Computed values

Crystal; Symmetry; experiment; Method; Remark; Heat of formation [eV atom⁻¹]
BaCa₂Mg; P4mm; -; optPBE-vdW; doubtful: it includes the strain energy of another functional's geometry; -0.03
CaCs₂S₃SeZn₂; Cm; -; PET-OMAD-S+D3(BJ) (machine-learned potential); -; -1.37
BeCd₂MgTe₄; Cm; -; MS1; doubtful: it includes the strain energy of another functional's geometry; -0.54
Au₂Ir₂Mg₈Rh₃Ru; Pm; -; PET-OMAD-S (machine-learned potential); -; -0.34
Al₄AsB₂N₂P₃; P1; -; LAK; doubtful: it includes the strain energy of another functional's geometry; -0.59
CHf₂Rh₆; Fm-3m; -; r2SCAN; -; -0.77
Co₃Ni₃V; P6₃/m; -; SevenNet-l3i5 (machine-learned potential); -; -0.15
LaPdGa4; Cmcm; -; PBEsol; -; -0.68
Ag₂AlSc₂; Cmmm; -; OFR2; doubtful: it includes the strain energy of another functional's geometry; -0.30
AgPS; Pnma; -; MS-B86bl; doubtful: it includes the strain energy of another functional's geometry; -0.04
LaSc2In3; P4/mmm; -; optB88-vdW; doubtful: it includes the strain energy of another functional's geometry; -0.46
Al₅As₃InP₂Sb; Pmm2; -; r2SCAN; -; -0.53
Ca₄F₄STe; Cmmm; -; PBEsol; doubtful: it relaxed to a cell whose proportions differ from the given one's by over 8%; -3.05
MnRh₃Sc₂; Cmmm; -; optB88-vdW; doubtful: it includes the strain energy of another functional's geometry; -0.81
Ti2CrCo; P4/mmm; -; MACE-MPA-0 (machine-learned potential); -; -0.22
chalcopyrite AgGaSe2; I-42d; formation enthalpy -239.4 kJ/mol (298 K, EMF); PBEsol; -; -0.41